| crystal | symmetry | method | magnetic moment [Bohr magnetons per atom] |
|---|---|---|---|
| Fe₂Li₃O₆Sn | P1̄ | DFT (r2SCAN) | 0.00 |